First-principles data

Within r2SCAN meta-GGA, RbDy(SO4)2 in Pnna is found to have an O 2p PDOS per atom integrated over occupied states of 4.9 and an occupied O 2p band center relative to the valence band maximum of -2.67 eV.